Calculated properties

compound; symmetry; functional; formation energy referenced to the Cmmm phases of MnNi₅ and CoNi₅ [meV/atom]; VRH Poisson's ratio; aggregate compressional wave velocity VP [km/s]; shear sound speed (polycrystalline) [km/s]; θD from elastic constants [K]
MnCoNi₁₀; C2/m, No. 12; DFT (PBEsol); -1.952; 0.286; 6.369; 3.486; 528.0